DFT-HSE06 gives Sr$_5$Si$_2$P (I4/mcm) a computed band gap of 0.00 eV.